Calculated properties

formula	space group	case	method	remark	γ_surf [J/m2]
monoclinic Y6CN2	No. 12	(4 0 -1) slab	r2SCAN+rVV10	-	1.34
cubic ordered CdSe0.875S0.125	No. 216	(1 0 0) slab	DFT-r2SCAN	-	0.48
pyrochlore La2Hf2O7	Fd-3m	(111) surface	DFT-r2SCAN	may be polar	1.56
hexagonal HfSe	No. 187	(10-11) slab	DFT-r2SCAN	-	1.45
YSc2Mg2	Cmcm	(010) surface	DFT-r2SCAN	-	0.95
imiterite Ag2HgS2	-	(1 0 -1) slab	r2SCAN+rVV10	-	0.55
tetragonal SrCaMnO4	No. 107	(1 1 0) slab	DFT-r2SCAN	-	1.11
trigonal MgHf2N3	No. 164	(10-12) slab	DFT-r2SCAN	-	1.49
orthorhombic ordered Ta0.1875Nb0.8125	No. 38	(1 1 3) slab	DFT-r2SCAN	-	2.61
orthorhombic BaLaCuSe3	No. 62	(0 0 1) slab	r2SCAN+rVV10	-	0.71
tetragonal La2MoO6	No. 142	(1 1 4) slab	r2SCAN+rVV10	-	0.88
rhombohedral MgZrO3	No. 148	(0001) slab	r2SCAN+rVV10	-	1.25
tetragonal Ca2ScPt7As3	No. 119	(1 1 6) slab	r2SCAN+rVV10	-	1.40
tetragonal BeSiSb2	No. 122	(1 1 4) slab	r2SCAN+rVV10	-	0.97
monoclinic Ta5W	No. 12	(1 0 0) slab	DFT-r2SCAN	-	2.72
monoclinic CaAu6	No. 15	(1 0 1) slab	DFT-r2SCAN	-	0.90
hexagonal CaCu2Al	No. 194	(0001) slab	DFT-r2SCAN	-	0.93
tetragonal Mn11Pd21	No. 123	(0 0 1) slab	DFT-r2SCAN	-	1.70
ZnScAlO4	Cmcm	(130) surface	DFT-r2SCAN	-	1.32
orthorhombic YFeB2	No. 62	(1 1 2) slab	DFT-r2SCAN	-	1.94
triclinic Pt2Cu13	No. 2	(1 -2 1) slab	DFT-r2SCAN	-	1.57
cubic Cs2Ba2(CO3)3	No. 199	(1 1 1) slab	r2SCAN+rVV10	-	0.60
Cs16PbHg7I8Br24	Cm	(001) surface	DFT-r2SCAN	-	0.07
cubic Sc4MgRh	No. 216	(3 1 1) slab	DFT-r2SCAN	-	1.27